* CaBAsO5 in P3_1: DD-RSH-CAM with spin-orbit coupling theoretical band gap 8.07 eV
* ZnCaBa4Se2O12 in R-3m: DFT-HSE06 theoretical band gap 2.47 eV
* Pd7Zn6PbF42 in R-3: r2SCAN0 theoretical band gap 4.50 eV
* BiY3O3 in C2/m: DFT-r2SCAN theoretical band gap 0.50 eV
* TiRhLaBaO6 in P2_1/m: an optimally tuned hybrid with spin-orbit coupling theoretical band gap 2.61 eV
* GaInO3 in Pnma: G0W0 with spin-orbit coupling theoretical band gap 3.95 eV [measured: GaInO3 (β-Ga2O3 type, C2/m): band gap = 3.3 eV (approximate)]
* In2ZnGe3O10 in Amm2: DFT-HSE06 theoretical band gap 2.34 eV
* SnGa2ZnN4 in I-42m: DFT-HSE06 theoretical band gap 1.90 eV